Computed values

tetragonal Mn2BaSb2 in I4/mmm, La replacing Ba, 1/5 substitution | TPSS (remark: doubtful) | net spin magnetisation per cell: 0.350 Bohr magnetons | maximum site-projected spin moment: 3.628 Bohr magnetons
tetragonal SnTiPb2O6 in P4mm, Bi replacing Sn, 1/4 substitution | DFT-PBE | net spin magnetisation per cell: 0.995 Bohr magnetons | maximum site-projected spin moment: 0.241 Bohr magnetons
bcc Fe in Im-3m, Li substituting for Fe, 12.5% Li | DFT-PBEsol | net spin magnetisation per cell: 15.44 Bohr magnetons | maximum site-projected spin moment: 2.377 Bohr magnetons
cubic HfSiO4 in F-43m, Al replacing Si, 1/4 substitution | DFT-PBEsol | net spin magnetisation per cell: 1 Bohr magnetons | maximum site-projected spin moment: 0.086 Bohr magnetons
marcasite FeS2, Co replacing Fe, 1/8 substitution | AM05 (remark: doubtful) | net spin magnetisation per cell: 0.197 Bohr magnetons | maximum site-projected spin moment: 0.099 Bohr magnetons
In2GaAlSb4 in P1, neutral Al vacancy, 32-atom cell | rev-vdW-DF2 (remark: doubtful) | net spin magnetisation per cell: 0.007 Bohr magnetons | maximum site-projected spin moment: 0.001 Bohr magnetons
kesterite SnZnCu2S4, neutral Zn vacancy, 32-site supercell | DFT-PBEsol (remark: doubtful: the moment doesn't fit the electron count, so bands are partly filled on this k-mesh) | net spin magnetisation per cell: 0.505 Bohr magnetons | maximum site-projected spin moment: 0.040 Bohr magnetons
hexagonal Ge3Si3N8 in P-6, Sb replacing Ge, with 16.7% antimony | DFT-HSE06 (remark: doubtful) | net spin magnetisation per cell: 0.000 Bohr magnetons | maximum site-projected spin moment: 0.000 Bohr magnetons
orthorhombic Ga3In3PAs5 in Pmm2, neutral As vacancy (site 1 of 3), 24-site supercell | DFT-PBEsol (remark: doubtful: the moment doesn't fit the electron count, so bands are partly filled on this k-mesh) | net spin magnetisation per cell: 0.667 Bohr magnetons | maximum site-projected spin moment: 0.076 Bohr magnetons
triclinic VNbO5 in P1, neutral vanadium self-interstitial, 28-site supercell | DFT-r2SCAN | net spin magnetisation per cell: 5 Bohr magnetons | maximum site-projected spin moment: 1.314 Bohr magnetons
trigonal ZnCd5SeTe5 in P3m1, Sb replacing Te (site 4 of 5), 1/15 substitution | DFT-PBEsol (remark: doubtful: the moment doesn't fit the electron count, so bands are partly filled on this k-mesh) | net spin magnetisation per cell: 0.520 Bohr magnetons | maximum site-projected spin moment: 0.076 Bohr magnetons
WMoSe4 in C2/m, V substituting for Mo, 1 in 4 | DFT-PBE (remark: doubtful: the moment doesn't fit the electron count, so bands are partly filled on this k-mesh) | net spin magnetisation per cell: 0.656 Bohr magnetons | maximum site-projected spin moment: 0.391 Bohr magnetons
Ga2NP in P3m1, neutral N vacancy (site 1 of 3), 36-atom cell | DFT-PBEsol (remark: doubtful) | net spin magnetisation per cell: 0.165 Bohr magnetons | maximum site-projected spin moment: 0.015 Bohr magnetons
monoclinic SnGeSiN4 in Pm, neutral Ge vacancy (site 1 of 2), 28-site supercell | rSCAN (remark: doubtful) | net spin magnetisation per cell: 4 Bohr magnetons
B-Ta2O5 in C2/c, N substituting for O (site 2 of 3), 5% N | DFT-PBEsol | net spin magnetisation per cell: 1 Bohr magnetons
tetragonal Ge5SiN8 in I-4, Ga replacing Ge (site 2 of 2), 1/10 substitution | DFT-r2SCAN | net spin magnetisation per cell: 0.999 Bohr magnetons | maximum site-projected spin moment: 0.106 Bohr magnetons
rhombohedral Ga5InN6 in R3, neutral Ga vacancy (site 2 of 3), 24-site supercell | DFT-PBEsol | net spin magnetisation per cell: 3.002 Bohr magnetons | maximum site-projected spin moment: 0.504 Bohr magnetons
tetragonal WO3 in P-421m, F replacing O (next to 1 W), 1/24 substitution | r²SCAN+rVV10 (remark: doubtful) | net spin magnetisation per cell: 0.333 Bohr magnetons | maximum site-projected spin moment: 0.019 Bohr magnetons
rhombohedral SnTi2MnO6 in R3, neutral Ti vacancy (3-fold site), 40-site supercell | DFT-PBEsol | net spin magnetisation per cell: 20 Bohr magnetons | maximum site-projected spin moment: 4.373 Bohr magnetons
2H-AlP, Pb replacing Al, 1/18 substitution | rSCAN (remark: doubtful) | net spin magnetisation per cell: 0.250 Bohr magnetons | maximum site-projected spin moment: 0.018 Bohr magnetons
pyrophanite (MnTiO3) in R-3, Nb substituting for Ti, 1 in 8 | DFT-PBEsol (remark: doubtful: the moment doesn't fit the electron count, so bands are partly filled on this k-mesh) | net spin magnetisation per cell: 0.763 Bohr magnetons | maximum site-projected spin moment: 4.243 Bohr magnetons
monoclinic Hg3Cd3Se2STe3 in Cm, neutral antisite Te on the Hg sublattice (site 2 of 2), 36-site supercell | BLYP (remark: doubtful) | net spin magnetisation per cell: 0.136 Bohr magnetons | maximum site-projected spin moment: 0.033 Bohr magnetons
B2 CoFe in Pm-3m, neutral Fe vacancy, 32-atom cell | DFT-PBEsol | net spin magnetisation per cell: 67.83 Bohr magnetons | maximum site-projected spin moment: 2.724 Bohr magnetons
rhombohedral GaIn3O6 in R3, P replacing O (site 1 of 2), with 8.33% phosphorus | DFT (LDA) | net spin magnetisation per cell: 0.951 Bohr magnetons | maximum site-projected spin moment: 0.752 Bohr magnetons
Na3As-type Na3P, Se replacing P, 1/6 substitution | DFT-PBE (remark: doubtful) | net spin magnetisation per cell: 0.110 Bohr magnetons | maximum site-projected spin moment: 0.003 Bohr magnetons
cubic TiZrBa2O6 in Fm-3m, neutral Ba vacancy, 40-site supercell | DFT-PBEsol (remark: doubtful: the moment doesn't fit the electron count, so bands are partly filled on this k-mesh) | net spin magnetisation per cell: 0.664 Bohr magnetons | maximum site-projected spin moment: 0.031 Bohr magnetons
rhombohedral Zn3TeO6 in R3, neutral Zn vacancy (site 1 of 3), 40-site supercell | DFT-PBEsol | net spin magnetisation per cell: 2 Bohr magnetons | maximum site-projected spin moment: 0.169 Bohr magnetons
PdSeS in P21/c, N substituting for S, 1 in 8 | r²SCAN+rVV10 | net spin magnetisation per cell: 1 Bohr magnetons | maximum site-projected spin moment: 0.342 Bohr magnetons
MgO in Fm-3m, Au substituting for Mg, 6.25% Au | DFT-PBEsol | net spin magnetisation per cell: 0.999 Bohr magnetons | maximum site-projected spin moment: 0.491 Bohr magnetons
AlAs, neutral antisite Al on the As sublattice, 32-site supercell | DFT-PBE | net spin magnetisation per cell: 1.99 Bohr magnetons | maximum site-projected spin moment: 0.239 Bohr magnetons
InAlSb2 in Cm, Hf substituting for In (site 1 of 2), 25% Hf | DFT-HSE06 (remark: doubtful) | net spin magnetisation per cell: 0.499 Bohr magnetons | maximum site-projected spin moment: 0.234 Bohr magnetons
cubic Al4As3P in P-43m, Pb replacing Al, 1/16 substitution | DFT-PBEsol | net spin magnetisation per cell: 0.922 Bohr magnetons | maximum site-projected spin moment: 0.092 Bohr magnetons